PBE0-D3(BJ)//ωB97X-D3(BJ) predicts that gaseous MoCl4(thf)2 (name: tetrachlorobis(tetrahydrofuran)molybdenum) (remark: the singlet is spin-contaminated, so the true gap is probably about twice this) has a triplet-to-singlet electronic energy change of 0.30 eV.